Computed values

When gaseous CoF4 (name: cobalt tetrafluoride) is calculated with B2GP-PLYP-D3(BJ)//ωB97X-D3(BJ) (remark: not checked against measurements; this method's vertical and adiabatic electronic energies are in an impossible order, so at least one is poor), the vertical ionisation energy (VIE) is 15.10 eV.
We ran CCSD(T)//ωB97X-D3(BJ) on gaseous As(NCO)3 (name: tris(isocyanato)arsine) (remark: not checked against measurements) and found that its vertical ionisation energy (VIE) is 10.63 eV, its adiabatic IP is 9.94 eV, its AEA is 1.64 eV and its negative-ion vertical detachment energy is 3.93 eV.
When gaseous Mg(OH)(hfac) (name: (hexafluoroacetylacetonato)(hydroxo)magnesium) is calculated with PBE0-D3(BJ)//ωB97X-D3(BJ) (remark: not checked against measurements), the vertical ionisation energy (VIE) is 9.84 eV, the adiabatic IP is 9.73 eV, the electron affinity (vertical) is 1.48 eV, the AEA is 2.02 eV and the negative-ion vertical detachment energy is 2.48 eV.
We ran CCSD(T)//ωB97X-D3(BJ) on gaseous Sn(allyl)2 (name: bis(allyl)tin) (remark: not checked against measurements) and found that its vertical ionisation energy (VIE) is 7.77 eV, its adiabatic ionization potential with rearrangement of the cation is 7.30 eV, its AEA with rearrangement upon electron attachment is 0.73 eV and its VDE (rearranged anion) is 1.21 eV.
When gaseous Mo(MeCp)(CO) (name: carbonyl(methylcyclopentadienyl)molybdenum) is calculated with CCSD(T)//ωB97X-D3(BJ) (remark: a ground state's spin is unsure), the vertical ionisation energy (VIE) is 6.60 eV, the adiabatic IP is 6.37 eV and the AEA is 0.81 eV.
We ran ωB97M-V//ωB97X-D3(BJ) on gaseous P(SMe)3 (name: tris(methanethiolato)phosphine) (remark: not checked against measurements) and found that its vertical ionisation energy (VIE) is 8.34 eV, its adiabatic IP is 7.80 eV, its AEA is 0.11 eV and its negative-ion vertical detachment energy is 1.64 eV.
When gaseous Ru(PF3)5 (name: pentakis(trifluorophosphine)ruthenium) is calculated with PBE0-D3(BJ)//ωB97X-D3(BJ) (remark: not checked against measurements), the vertical ionisation energy (VIE) is 9.02 eV, the adiabatic IP is 7.72 eV, the AEA is 1.36 eV and the negative-ion vertical detachment energy is 3.08 eV.
When gaseous VF5 (name: vanadium pentafluoride) is calculated with CCSD(T)//ωB97X-D3(BJ) (remark: not checked against measurements), the vertical ionisation energy (VIE) is 14.93 eV and the adiabatic IP is 12.96 eV.
When gaseous AsCl2(OiPr) (name: dichloro(isopropoxy)arsine) is calculated with r2SCAN-D4//ωB97X-D3(BJ) (remark: not checked against measurements), the vertical ionisation energy (VIE) is 10.02 eV, the AEA is 1.42 eV and the negative-ion vertical detachment energy is 3.30 eV.
We ran r2SCAN-D4//ωB97X-D3(BJ) on gaseous ScPhCl2 (name: dichloro(phenyl)scandium) (remark: not checked against measurements; an electronic state is unsure) and found that its vertical ionisation energy (VIE) is 9.21 eV.
When gaseous NbCl5(PH3) (name: pentachloro(phosphine)niobium) is calculated with CCSD(T)//ωB97X-D3(BJ) (remark: not checked against measurements), the vertical ionisation energy (VIE) is 10.45 eV, the electron affinity (vertical) is 2.64 eV, the AEA is 3.03 eV and the negative-ion vertical detachment energy is 3.27 eV.
We ran ωB97M-V//ωB97X-D3(BJ) on gaseous SbH(tBu)2 (name: bis(tert-butyl)hydridoantimony) (remark: not checked against measurements) and found that its vertical ionisation energy (VIE) is 8.00 eV and its adiabatic IP is 7.53 eV.